{"compound": "BaGeRuO5", "space_group": "C2/c", "method": "r2SCAN", "E_form [eV atom⁻¹]": -2.0}
{"compound": "In4AsSe3", "space_group": "I4/mmm", "method": "r2SCAN+rVV10", "V/N [Å³/atom]": 24}